First-principles data

Compound  Space group  System  Theory  Result
RbScCr2O8  C2/m  neutral H interstitial, 48-atom cell  HSE06  theoretical ε(lowest unoccupied) − ε(highest occupied) 2.400 eV; total spin magnetic moment of the cell 1 μB; highest spin moment of any atom 0.942 μB
CdHg2SeTe2  I-4m2  -  WC  theoretical ε(lowest unoccupied) − ε(highest occupied) 0.000 eV
W2STe3  P-3m1  Nb substituting for W (next to 6 Te), 8.33% Nb  rVV10  theoretical ε(lowest unoccupied) − ε(highest occupied) 0.000 eV
nickel orthogermanate  #227  As_Ge, sublattice concentration 1/4  PBEsol  theoretical ε(lowest unoccupied) − ε(highest occupied) 0.000 eV